1. Sn₂Nb₂ZrTa₃ (space group Pmm2): LAK (remark: doubtful: it includes the strain energy of another functional's geometry) ΔH_mix relative to Ta₃Nb₃Sn₂ (Pmm2) and Ta₃Zr₃Sn₂ (Pmm2) 23.41 meV per atom